First-principles data

AlN(0001), with NH2 on three in four of the top Al atoms and NH3 on the rest, carrying the product of N-H* + Ru(cymene)(chd) → N-Ru(cymene)(chd·H)*, reaction Ru(cymene)(chd·H)* + H2 → Ru(chd·H)(H2)* + cymene (with the co-reactant's H-H bond parted), lateral cell area: 1.00 nm² by rev-vdW-DF2//r²SCAN+rVV10 (remark: not checked against measurements; the polar slab has an unscreened field; the precursor's own reaction is doubtful; the reference surface relaxed to a lower form) => ΔE_rxn (separated reactants → adsorbed products) -1.04 eV, reaction energy from the separated reactants to the separated products -0.40 eV, E_des of the gaseous product 0.63 eV
amorphous HfO2 with 6.7 OH per 100 Å² of surface, reaction [C4H9S]* + ZrCl4 → Cl* + [C4H9S]ZrCl3 at a full inhibitor layer of butanethiol (bound by BuSH + OH* → C4H9S* + H2O; 3.3 per nm²), less one molecule per cell,, surface cell area 1.19 nm², p = 10 Pa by transition-state theory on optB88-vdW//r²SCAN+rVV10 (remark: not checked against measurements; from a constrained structure, not a true saddle; one patch of a glass that a learned potential made; with estimated vibrations) => log10(k/s⁻¹) from the adsorbed state at 250 °C 6.8
amorphous SiO2 with 4.1 OH per 100 Å² of surface, reaction O-[C3H9Si]* + Ru(EtCp)(NC4H4) → O-Ru(NC4H4)* + [C3H9Si]EtCp (Ru(EtCp)(NC4H4) = (ethylcyclopentadienyl)(pyrrolyl)ruthenium) at a full inhibitor layer of (dimethylamino)trimethylsilane (bound by SiMe3(NMe2) + H* → SiC3H9* + C2H7N; 2.8 per nm²), less one molecule per cell,, lateral cell area: 1.45 nm² by rev-vdW-DF2//r²SCAN+rVV10 (remark: not checked against measurements; a higher saddle may lie on the way; from a constrained structure, not a true saddle; one patch of a glass that a learned potential made; the slab has a lower form) => transition-state energy referenced to the reactants at infinite separation 3.29 eV, activation barrier from the adsorbed state 3.93 eV
Co native oxide surface model: wurtzite CoO(0001), 5.7 OH/nm², all bridging, reaction O-H* + HfCl4 → O-HfCl3* + HCl at a full inhibitor layer of 3-hexyne (bound by hexyne + H* → C6H11*; 2.8 per nm²), less one molecule per cell,, lateral cell area: 1.40 nm² by rev-vdW-DF2//r²SCAN+rVV10 (remark: not checked against measurements; from a constrained structure, not a true saddle; the products lie above the transition state; this method nearly closes the oxide's gap) => transition-state energy referenced to the reactants at infinite separation -1.68 eV, shift of the transition-state energy by the inhibitor, inhibited less uninhibited surface, each at its best site 0.38 eV
pristine Ru(0001), reaction C4H11O3Si* + H2O → Si(nBu)(OH)3 + OH* at a full inhibitor layer of butyltrihydroxysilane (bound by Si(nBu)(OH)3 → SiC4H11O3* + ½ H2; 5.1 per nm²), lateral cell area: 1.57 nm² by r²SCAN+rVV10 => lower bound on the imaginary frequency of the transition state 748 cm⁻¹, ZPE(TS) − ZPE(separated reactants) -0.03 eV
(NH2 + H)/Si(100)-(2×1) (1 NH2 and 1 H per dimer, all NH2 on the same side of the row), reaction [C4H9S]* + MoCl5 → Cl* + [C4H9S]MoCl4 at a full inhibitor layer of butanethiol (bound by BuSH + NH2* → C4H9S* + NH3; 3.4 per nm²), less one molecule per cell,, lateral cell area: 1.18 nm² by HSE06-D3(BJ)//r²SCAN+rVV10 (remark: not checked against measurements) => reaction energy from the separated reactants to the separated products -0.32 eV
pristine Mo(110), reaction [C6H13S]* + MoO2Cl2 → Cl* + [C6H13S]MoO2Cl* at a full inhibitor layer of hexanethiol (bound by HexSH → C6H13S* + ½ H2; 5.9 per nm²), surface cell area 1.54 nm², p = 10 Pa by transition-state theory on optB88-vdW//r²SCAN+rVV10 (remark: not checked against measurements; from a constrained structure, not a true saddle; other bonds change too; the top may be a constrained point on the way into the layer; with estimated vibrations) => log10(k/s⁻¹) from the adsorbed state at 400 °C -7.7
amorphous WO3 with 4.1 OH per nm² (a model of tungsten's native oxide), MoCl5 adsorbed on a full inhibitor layer of ethanol (bound by EtOH + OH* → C2H5O* + H2O; 3.4 per nm²), less one molecule per cell,, 1.46 nm² cell by r²SCAN+rVV10 (remark: one patch of a glass that a learned potential made) => d(Mo_ads–O_surf), shortest 2.12 Å, height of the precursor Mo atom above the topmost heavy atom of the undisturbed layer 0.3 Å, Q_Bader(adsorbate) -0.09 e
pristine W(110), reaction C8H17S* → C8H17* + S* at a full inhibitor layer of 1-octanethiol (bound by OctSH → C8H17S* + ½ H2; 6.1 per nm²), lateral cell area: 1.48 nm² by RPBE//r²SCAN+rVV10 (remark: r2SCAN+rVV10 missed its lab check on layers' densities and losses; the products may lie far above their lowest places) => reaction energy ΔE, products in the adsorbed state 0.48 eV
amorphous MoO3 with 4.1 OH per nm² (a model of molybdenum's native oxide), carrying the product of O-H* + Ru(EtCp)(dmpd) → O-Ru(EtCp)* + Hdmpd, reaction Ru(EtCp)* + H2 → RuH* + EtCpH, surface cell area 1.46 nm², p = 10 Pa by transition-state theory on rev-vdW-DF2//r²SCAN+rVV10 (remark: not checked against measurements; from a constrained structure, not a true saddle; one patch of a glass that a learned potential made; the precursor's own reaction is doubtful; with estimated vibrations) => log10 of the site-normalized net reaction rate in s⁻¹ at 150 °C, with competing channels neglected -18.2, log10 of the site-normalized net reaction rate in s⁻¹ at 250 °C, with competing channels neglected -13.3, log10 of the site-normalized net reaction rate in s⁻¹ at 350 °C, with competing channels neglected -9.9, log10 of the site-normalized net reaction rate in s⁻¹ at 450 °C, with competing channels neglected -7.6
Si0.5Ge0.5(100) terminated with OH on the Si atom and H on the Ge atom of every dimer, on alternate sides of the row, tetrakis(dimethylamido)hafnium adsorbed on a full inhibitor layer of (dimethylamino)trimethylsilane (bound by SiMe3(NMe2) + H* → SiC3H9* + C2H7N; 3.3 per nm²), surface cell area 1.22 nm², p = 10 Pa by transition-state theory on optB88-vdW//r²SCAN+rVV10 (remark: not checked against measurements; one random arrangement of the alloy; with estimated vibrations) => base-10 logarithm of the equilibrium fractional coverage of the intact adsorbate at 250 °C, without reactions -8.2
pristine Cu(111), full inhibitor layer of diethyl disulfide (bound by Et2S2 → 2 C2H5S*), 1.48 nm² slab cell, inhibitor loading 2.7 molecules/nm² by r²SCAN+rVV10 => electron work function 3.31 eV
amorphous Al2O3 with 7.2 OH per 100 Å² of surface, reaction O-H* + Ru(acac)3 → O-Ru(acac)2* + Hacac (Ru(acac)3 = tris(acetylacetonato)ruthenium), lateral cell area: 2.22 nm² by HSE06-D3(BJ)//r²SCAN+rVV10 (remark: not checked against measurements; one patch of a glass that a learned potential made; other bonds change too; the product isn't quite the equation's; the slab has a lower form) => reaction energy from the separated reactants to the separated products 0.51 eV
bare (110) face of NiAl, reaction Ru(EtCp)2 → C14H17Ru* + H* (by C-H scission; Ru(EtCp)2 = bis(ethylcyclopentadienyl)ruthenium) at a full inhibitor layer of butanethiol (bound by BuSH → C4H9S* + ½ H2; 6.5 per nm²), less one molecule per cell,, lateral cell area: 0.92 nm² by rev-vdW-DF2//r²SCAN+rVV10 (remark: not checked against measurements; a higher saddle may lie on the way; a lower path may exist; the reference layer relaxed to a lower form) => transition-state energy referenced to the reactants at infinite separation 3.34 eV, activation barrier from the adsorbed state 4.06 eV, shift of the transition-state energy by the inhibitor, inhibited less uninhibited surface, each at its best site 3.32 eV
bare (100) face of TiN, full inhibitor layer of iodoethane (bound by EtI → C2H5* + I*), 1.78 nm² slab cell, inhibitor loading 1.7 molecules/nm² by r²SCAN+rVV10 (remark: its electronic state is in doubt) => electron work function 4.82 eV
amorphous Ta2O5 with 4.7 OH per 100 Å² of surface, reaction O-H* + Ru(EtCp)(dmpd) → O-Ru(dmpd)* + EtCpH (Ru(EtCp)(dmpd) = (2,4-dimethylpentadienyl)(ethylcyclopentadienyl)ruthenium), surface cell area 1.27 nm², p = 10 Pa by transition-state theory on optB88-vdW//r²SCAN+rVV10 (remark: r2SCAN+rVV10 missed its lab check on sticking probabilities; one patch of a glass that a learned potential made; the saddle may be that of another motion; the slab has a lower form) => log10(k/s⁻¹) from the adsorbed state at 250 °C 0.1